Within r2SCAN+rVV10, the (100) surface of Si0.5Ge0.5, reconstructed p(2×2) with buckled dimers and initially bare, after adsorbing 13.1 F per square nanometre (1.23 nm² slab cell) (remark: a rebuilt layer, which a real surface needn't reach; from a provisional projection; one random arrangement of the alloy) is found to have a mean ICOHP of the intact back bonds to Ge, Si before the modification (surface Si bonded to 1 F of the added atoms) of -5.27 eV and a mean ICOHP of the intact back bonds to Ge, Si after the modification (surface Si bonded to 1 F of the added atoms) of -5.46 eV.